Simulation summary

According to a mean-field microkinetic model on optB88-vdW//rev-vdW-DF2 (worse than guessing on published processes), thermal ALD of NiSi on Ni/Si-terminated NiSi(010) (axes b < a < c) from Ni(CO)4, then SiH3CH3 (doses: 10 Pa for 2 s then 100 Pa for 10 s, with 5 s purges) (remark: this model missed its lab check; growth from the precursor alone may be false; the model has no sink for the precursor's carbon, so any that stays limits growth; saturation is unsure, as dense layers rebuild the surface; unlimited, CVD-like growth from an endless supply of gas, off the film's composition, with solid C favoured) has a net GPC (Ni, 400 °C) of 1.1 atoms/nm² and a net GPC (Si, 400 °C) of 2.1 atoms/nm². According to r²SCAN with half a core hole, an O atom (neighbours Zn at 1.90 Å (which has 4 O), Zn at 1.91 Å (4 O), Zn at 1.96 Å (4 O), In at 2.17 Å (6 O)) in amorphous In-Zn oxide (In:Zn = 1:3) (defect-free, quenched sample 5, 1 eV broadening, energy scale calibrated to ZnO's measured peak) (remark: such values missed their lab check; a learned potential made the glass) has a X-ray absorption onset E_onset at the O K edge (0.25 Mb criterion) of 532.62 eV, a center of gravity of the O K-edge absorption from 528 to 548 eV of 539.17 eV, a 1st peak energy in O K-XANES (of 4 peaks) of 535.5 eV, a photon energy of O K-edge absorption peak 2 of 4 of 537.8 eV, an energy of the 3rd of 4 peaks in the O K-edge XAS spectrum of 545.1 eV and an E_peak (O K-edge XAS, peak 4 of 4) of 547.3 eV. According to r²SCAN ΔSCF on r²SCAN+rVV10 geometries, a C atom (bonded to 3 H and C) of intact adsorbed EtCOOH on distorted cubic TaN(100) without adsorbates (surface coverage 0.65 nm⁻²) (remark: its lab check passed, but had no case like this; the thin slab distorts; the surface is metastable, as it has a lower form; the slab is probably too thin, so it may be 0.4 eV off; at best metastable, as a reacted form is lower) has a C 1s BE (vs. E_F, one-point calibration to experiment) of 285.92 eV. At the r²SCAN+rVV10 level, one N2 molecule in TiSi2O6 in the amorphous state (at one cell's bottleneck, in a ring of 1 Ti, 7 Si and 8 O atoms, centred 1.7 Å from the nearest atom of the undisturbed glass, closest contact N to O 2.64 Å) (remark: not checked against measurements; a learned potential made the glass) shows a permeation barrier (highest point on the lowest-barrier path through the glass, relative to the free gas) of 0.97 eV, an energy barrier for diffusion along the easiest path through the glass (highest point minus lowest-energy site) of 1.35 eV and a zero-point vibrational energy correction to the permeation barrier height of 0.06 eV. At the harmonic transition-state theory on optB88-vdW//rev-vdW-DF2 level, Cl loss from WOCl4* to give WOCl3* and Cl* on the Si-terminated (112) facet of tetragonal-phase WSi2 already carrying 5.6 I adatoms per nm² (in-plane cell area 1.24 nm²) (remark: the same calculation in rev-vdW-DF2 missed its lab check on clean surfaces' barriers; the layer has a lower arrangement that the search missed; the barrier may be too high, as the path starts above the reactants' lowest state; the saddle has no imaginary mode on a rigid slab; the surface itself rearranges; the layer rearranges into a higher form than its reference, and a lower one may exist; may include a further rebuilding of the surface; any barrier to entering the layer is left out; may be too fast, as any rise to the separated fragments isn't counted) shows a log₁₀ of the reaction probability per gas-surface collision at 300 °C, without blocking by the layer of -5.6. According to RPBE, CHf (No. 225) (sheared along [11-2] on (111), cell otherwise free to relax) (remark: past the first instability in r2SCAN) has a τ_true(γ = 21%) of 36.0 GPa, a τ_true(γ = 24.5%) of 40.3 GPa, a τ_true(γ = 28%) of 43.8 GPa, a τ_true(γ = 31.5%) of 46.5 GPa, a τ_true(γ = 35%) of 48.2 GPa and a τ_true(γ = 38.5%) of 49.3 GPa. At the PBEsol level, randomly distributed Re_W substitutional defects in W (No. 229) (c = 25.0/100 per lattice site) shows a ρ_calc of 20.0 g cm⁻³ and a volumetric strain with respect to the ideal crystal with an equal number of sites (error bar of at least 0.5 percentage points) of -1.4 %. According to PBEsol, polar orthorhombic (Pca21) Hf0.75Zr0.25O2 with Ge on 6.25% of the cation sites (stress-free, one quasi-random Hf23Zr7Ge2O64 cell, single domain, axis 1 the long one and 3 along the polarization as counted from fluorite) (remark: not checked against measurements) has a piezoelectric coefficient e33 of -1.66 C/m², a piezoelectric coefficient e31 of -2.48 C/m², a piezoelectric coefficient e32 of -1.76 C/m², a piezoelectric coefficient e15 of -0.48 C/m² and a piezoelectric coefficient e24 of 0.80 C/m². At the PBEsol on HSE06 geometries level, a vacancy on the oxygen sublattice paired with hafnium-site aluminum (VO–AlHf) in ferroelectric orthorhombic HfO2 (S = 1/2 center of charge 0 and roughly C1 symmetry, on the O site coordinated by 4 Hf at 2.18 Å on average) (remark: the electron may be partly the host's own) shows a sum of Al atomic spin populations of 0.00 electrons, a sum of Hf atomic spin populations of 0.66 electrons and a sum of O atomic spin populations of 0.33 electrons. At the LDA level, polar orthorhombic Hf0.5Zr0.5O2 (space group 29) with cation-site Sc at 12.5% and compensating O vacancies on 3.12% of the O sublattice ((111) film biaxially strained by 0%, one Hf14Zr14Sc4O62 SQS, P reversal in 32 f.u., lowest path found, path unconstrained) (remark: not checked against measurements) shows a ferroelectric switching barrier of 16.4 meV per formula unit. According to r²SCAN ΔSCF on r²SCAN+rVV10 geometries, a Cl atom (bonded to Si, and to Al of the surface; one of 2 alike) of intact adsorbed SiHCl3 on Al(111) (clean surface) (surface coverage 0.91 nm⁻²) (remark: not checked against measurements; partly dissociated, with a bond stretched by over 18%; at best metastable, as a reacted form is lower) has a BE(Cl 2p3/2) + Φ(adsorbate-free surface) − BE(Cl 2p3/2, Cl bonded to Si in SiHCl3 gas) of -3.80 eV, a Cl 2p3/2 BE shift, initial-state part (adsorbate-free surface WF added, reference: Cl bonded to Si in gas-phase SiHCl3) of -0.86 eV and an electronic relaxation part of the work-function-corrected chlorine 2p3/2 XPS shift vs. Cl attached to Si in SiHCl3 vapour (Φ of the adsorbate-free surface added) of -2.94 eV. According to DD-PBE0 on HSE06 geometries, hafnium-site tungsten paired with zirconium-site lanthanum (WHf–LaZr) in ordered Hf0.5Zr0.5O2 (No. 7) (polar orthorhombic phase, Hf and Zr in alternate (001) planes, charge -2, spin 3/2, about C1 symmetry, nucleus: Zr with 7 O at 2.05 to 2.25 Å, 3.38 Å from the atom with the most spin) (remark: hardly checked against measurements for such a metal; the isotropic part is numerically unsure by about 3 MHz; the isotropic part lacks core polarization) has an isotropic hyperfine parameter a for zirconium-91 of -5.40 MHz. According to r2SCAN, an O atom (bonded to 3 Ga; 3.40 Å from the defect) at interstitial H (charge +1; as a hydroxyl; nearest metals Ga at 2.3 Å, Ga at 2.5 Å, Ga at 2.7 Å, In at 2.9 Å and In at 3.1 Å) in amorphous InGaO_x (In/Ga = 1/5) (remark: such values missed their lab check; a learned potential made the glass) has a C_Q (e²qQ/h) of ¹⁷O of 6.32 MHz and a η_Q of 0.56. According to binary-encounter-Bethe (BEB) theory on G0W0 levels//ωB97X-D3(BJ), gaseous SnMe3(CH2Ph) (name: (benzyl)trimethyltin) (remark: not checked against measurements) has a total cross section for ionization by electron impact at 70 eV of 31.5 Å², a total cross section for ionization by electron impact at 100 eV of 30.1 Å², a total cross section for ionization by electron impact at 200 eV of 23.3 Å², a total cross section for ionization by electron impact at 500 eV of 13.4 Å² and a total cross section for ionization by electron impact at 1000 eV of 8.03 Å². At the LAK on r²SCAN geometries level, an O atom (bonded to 1 Ga and 2 Zn; to 1 Ga and 3 Zn without the defect; 3.25 Å from the defect) at two interstitial H from a split H2 (charge 0; as one H on metal and a hydroxyl; the metals nearest to either H are Zn at 1.7 Å, Zn at 1.8 Å, Ga at 2.3 Å, Zn at 2.5 Å and In at 2.7 Å) in amorphous 1:3:6 indium-gallium-zinc oxide (remark: such values missed their lab check; a learned potential made the glass) shows a C_Q (e²qQ/h) of ¹⁷O of 4.17 MHz. At the rev-vdW-DF2 level, the step CH3CH2I* → CH2CH2I* + H* on hfac-precovered Ir(111) (1.9 hfac/nm²) (1.61 nm² cell, hfac: hexafluoroacetylacetonate) (remark: this method missed its lab check on clean surfaces' barriers) shows an activation energy from the adsorbed reactant of 0.77 eV and an E_a of the reverse step, with the products adsorbed apart as the reference of 0.76 eV. According to r²SCAN+rVV10, the ligand transfer F* + Hacac → acac* + HF, which hands acac to a top Zn atom (originally bonded to 5 F) on (110) ZnF2 surface (surface area of 1.65 nm² per cell) has a ZPE correction to the activation energy from the adsorbed state of -0.04 eV, a ZPE(TS) − ZPE(separated reactants) of -0.03 eV and a zero-point correction to the adsorption energy before reaction of 0.01 eV. At the PBEsol level, an isolated Sn atom adsorbed at the B-type ledge of Ti(0001) (triangular microfacet geometry) (remark: the adatom is metastable, as it's lower once it enters or rearranges the surface) shows a step attachment energy at the ascending step edge, relative to the terrace (negative if bound to the step) of -0.577 eV. According to r2SCAN, an O atom (bonded to 4 In; 3.65 Å from the defect) at interstitial H (charge -1; as a hydroxyl; nearest metals Zn at 2.5 Å, In at 2.5 Å, In at 2.7 Å, In at 2.8 Å and In at 3.0 Å) in amorphous 4:1:1 indium-gallium-zinc oxide (remark: such values missed their lab check; a learned potential made the glass; metals trap two of the electrons, and in HSE06 such forms are almost never as stable as charge +1; includes a lasting rearrangement of the glass; the sign means little, as η is near 1) has a C_Q (e²qQ/h) of ¹⁷O of 0.98 MHz and a η_Q of 0.91. At the HSE06 level, silicon-site beryllium (BeSi) in 4H-CSi (4H polytype, charge -1, spin 1/2, on the hexagonal site of Si, about Cs symmetry, nucleus: C with 1 Be at 1.83 Å and 3 Si at 1.84 to 1.85 Å, 3.23 Å from the atom with the most spin) shows an isotropic HFCC for ¹³C of 7.51 MHz, an axial component b of the carbon-13 hyperfine tensor (A∥ = a + 2b) of 3.45 MHz, a Voronoi spin population of the atom of 0.030 electrons, a site-projected net spin of s character (PAW sphere) of 0.002 electrons and an integrated p spin density inside the atomic PAW sphere of 0.017 electrons. According to HSE06, an added F atom (bonded to 2 Ga at 1.93 to 1.95 Å with an angle of 145°; 0.2 Å into the GaN from the interface at the Ga face (0001) of GaN) at an N vacancy with added F (charge 0; 0.2 Å into the GaN from the interface at the Ga face (0001) of GaN) in a stack of SiO2/GaN structure with polar interfaces (remark: one small model of the interface) has a ground-state intrinsic atomic orbital (IAO) charge on the fluorine atom of -0.45 e. At the r²SCAN on r²SCAN+rVV10 geometries level, a surface Si atom (bonded to H and 3 Si, and to Ni of the adsorbate; 0.2 Å below the adsorbate-free surface's top heavy atom) beside the adsorbed product of the step Si-H* + Ni(iPr-amd)2 → Si-Ni(iPr-amd)* + HiPr-amd (iPr-amd = N,N'-diisopropylacetamidinato) on H–Si(100)(2×1) with one Si–H bond per dimer atom (surface coverage 0.85 nm⁻²) (remark: the product may have lower forms) shows a ground-state partial charge on Si from Bader analysis of 0.29 e and a Si Bader charge (core-hole state, incl. hole charge) of -0.90 e. At the level of a mean-field microkinetic model on optB88-vdW//rev-vdW-DF2 (worse than guessing on published processes), the three-step CpNiNO/O3/H2 thermal ALD process for Ni on a Ni(111) surface (doses: 10 Pa for 2 s then 100 Pa for 10 s then 100 Pa for 10 s, with 5 s purges) (remark: this model missed its lab check; the model has no sink for the precursor's carbon, so any that stays limits growth; self-limited growth, with solid C favoured) shows a net GPC (Ni, 200 °C) of 1.1 atoms/nm². According to DD-r²SCAN, gallium-site silicon paired with gallium-site calcium (SiGa–CaGa) in beta-Ga2O3 (No. 12) (energetically preferred configuration in each charge state) (remark: not checked against measurements) has a (+/0) CTL above the VBM of 1.26 eV, a pressure coefficient of ε(+1/0) − E_V of -7 meV/GPa and a pressure dependence of the (+1/0) level depth below E_C, d(E_C − E_T)/dP of 52 meV/GPa. At the PBE0-D3(BJ) on r²SCAN+rVV10 geometries level, the reaction Si-H + HBr → Si-Br + H2 of one molecule with one Si-H bond in hydrogenated amorphous Si network (H12Si108) in which 10% of the atoms are H (at a single 1.49 Å bond chosen to give a low transition state, with the attacked Si bonded to H at 1.49, Si at 2.37, Si at 2.42 and Si at 2.48 Å and the departing H bonded to 1 Si) (remark: barely checked against measurements; a learned potential made the glass; other bonds change too; some cells of the glass have a lower form; probably about 0.2 eV too low, to judge by coupled cluster on molecules; the highest of 3 saddles; a higher saddle may lie on the way; the gap nearly closes, so one determinant may be unreliable) shows a transition state energy E_TS (referenced to the free gas and pristine glass) of 0.15 eV. At the binary-encounter-Bethe (BEB) theory on G0W0 levels//ωB97X-D3(BJ) level, gaseous GeMe3(OtBu) (name: (tert-butoxy)trimethylgermane) (remark: this method missed its lab check) shows a peak total electron-impact ionisation cross-section of 26.8 Å². According to r²SCAN+rVV10, the reaction Si(SiH3)4(g) → Si(SiH3)3* + SiH3* (dissociative adsorption) at two bonded surface atoms (bare Ge and bare Ge) on Ge(110) surface with all other surface sites capped by H (A = 1.36 nm² per surface cell) (remark: this method missed its lab check on barriers) has an E_a (relative to the adsorbed state) of 0.94 eV, a TS energy vs. separated reactants of 0.38 eV, a reverse reaction barrier of 2.19 eV and an energetic span of the reaction path (largest rise from any state to a later one) of 0.94 eV. At the r²SCAN-D4/SMD//B3LYP-D4 with no outer waters level, the aqueous conversion of [Pt(C6H5N3)(OH)4(H2O)] (octahedral, singlet, ligand bound by 1 ring N, protonated at ring N) to [Pt(C6H4N3)(OH)3(H2O)2] (octahedral, singlet, ligand bound by 1 ring N) (balanced by liquid water; ligand, in any protonation state: benzotriazole) (remark: not checked against measurements) shows a standard Gibbs energy difference (products − reactants) at 25 °C of 5.9 kJ/mol. According to optB86b-vdW on r²SCAN geometries, interstitial gallium (Ga_i) in Mo3Si (No. 223) (remark: not checked against measurements) has a Ga defect formation energy (reference: elemental bulk Ga) of 5.96 eV. According to r²SCAN+rVV10//rev-vdW-DF2, the reaction Zr(CH3O)(MeCp)2(CH3)* + H* → Zr(CH3O)(MeCp)2* + CH4* on Al-terminated D023-ZrAl3(110) (remark: this method puts whole depositions too far uphill) has an energy of reaction with all species adsorbed separately of -0.77 eV. According to LDA, polar orthorhombic ZrO2 (space group 29) with cation-site Lu at 6.25% and compensating O vacancies on 1.56% of the O sublattice (biaxially strained (+2%) (001) film, single Zr30Lu2O63 SQS, coherent polarization reversal through the tetragonal structure) (remark: not checked against measurements; the tetragonal structure is no minimum here, so the path may pass by others) has a ferroelectric switching barrier of 34.8 meV per formula unit, a ΔE between final and initial polarization states, E_final − E_initial, with dopants kept on their original sites of 7.0 meV per formula unit and a c-axis spontaneous polarization, half the polarization change on switching of 46.2 μC/cm2. According to LAK on r²SCAN geometries, a Ga atom (bonded to 4 O; 3.79 Å from the defect) at an O vacancy with one H 2.5 Å away (charge -1; as H on metal; the missing O was bonded to 2 In and 1 Ga; the metals nearest to the vacant site are In at 1.4 Å, Ga at 1.6 Å, In at 2.2 Å, In at 3.2 Å and In at 3.5 Å) in amorphous 10:1:1 indium-gallium-zinc oxide (remark: such values missed their lab check; a learned potential made the glass; metals trap two of the electrons, and in HSE06 such forms are almost never as stable as charge +1) has a NQCC C_Q for Ga-71 of 20.0 MHz.